Calculated properties

DFT-r2SCAN gives YAlSi in I4₁md an electric field gradient Vzz at Y of -1.02 ×10²¹ V/m², an asymmetry parameter of the electric field gradient at Y of 0.53, an electric field gradient Vzz at Al of 0.38 ×10²¹ V/m², an asymmetry parameter of the electric field gradient at Al of 0.29, an Al quadrupolar coupling constant CQ (absolute value) of 1.34 MHz and a frequency of the uppermost Al NQR line of 0.397 MHz.
r²SCAN+rVV10 gives BaPdThTe₃ in Cmcm an electric field gradient Vzz at Ba of 2.53 ×10²¹ V/m², an asymmetry parameter of the electric field gradient at Ba of 0.55, a Ba quadrupolar coupling constant CQ (absolute value) of 14.4 MHz, a frequency of the uppermost Ba NQR line of 7.57 MHz, an electric field gradient Vzz at Th of -8.42 ×10²¹ V/m² and an asymmetry parameter of the electric field gradient at Th of 0.99.
r²SCAN+U predicts that CoGaRhO₄ in P4₁22 has an electric field gradient Vzz at Co of 0.168 ×10²¹ V/m², an asymmetry parameter of the electric field gradient at Co of 0.49, a Co quadrupolar coupling constant CQ (absolute value) of 1.70 MHz, a frequency of the uppermost Co NQR line of 0.356 MHz, an electric field gradient Vzz at Ga of -1.56 ×10²¹ V/m² and an asymmetry parameter of the electric field gradient at Ga of 0.32.
r²SCAN+rVV10 predicts that BaBi₄O₆Br₂ in I4/mmm has an electric field gradient Vzz at Ba of -27.6 ×10²¹ V/m², an asymmetry parameter of the electric field gradient at Ba of 0.00, a Ba quadrupolar coupling constant CQ (absolute value) of 158 MHz, a frequency of the uppermost Ba NQR line of 78.9 MHz, an electric field gradient Vzz at Br of -6.18 ×10²¹ V/m² and an asymmetry parameter of the electric field gradient at Br of 0.00.
DFT-r2SCAN gives La₂Pt₆ZnB in R3̄m an electric field gradient Vzz at La of 3.33 ×10²¹ V/m², an asymmetry parameter of the electric field gradient at La of 0.00, a La quadrupolar coupling constant CQ (absolute value) of 16.6 MHz, a frequency of the uppermost La NQR line of 3.55 MHz, an electric field gradient Vzz at Zn of -10.0 ×10²¹ V/m² and an asymmetry parameter of the electric field gradient at Zn of 0.00.
DFT-r2SCAN gives TiPd4Al3 in R-3m an electric field gradient Vzz at Ti of 1.61 ×10²¹ V/m², an asymmetry parameter of the electric field gradient at Ti of 0.00, a Ti quadrupolar coupling constant CQ (absolute value) of 9.61 MHz and a frequency of the uppermost Ti NQR line of 2.06 MHz.
DFT-r2SCAN gives MgIn₆Sn in P4/mmm an electric field gradient Vzz at Mg of 0.07 ×10²¹ V/m², an asymmetry parameter of the electric field gradient at Mg of 0.00, a Mg quadrupolar coupling constant CQ (absolute value) of 0.341 MHz, a frequency of the uppermost Mg NQR line of 0.102 MHz, an electric field gradient Vzz at Sn of 4.16 ×10²¹ V/m² and an asymmetry parameter of the electric field gradient at Sn of 0.00.
DFT-r2SCAN predicts that V₃WMo in C2/m has an electric field gradient Vzz at W of -1.43 ×10²¹ V/m², an asymmetry parameter of the electric field gradient at W of 0.80, an electric field gradient Vzz at Mo of -0.66 ×10²¹ V/m², an asymmetry parameter of the electric field gradient at Mo of 0.95, a Mo quadrupolar coupling constant CQ (absolute value) of 0.351 MHz and a frequency of the uppermost Mo NQR line of 0.094 MHz.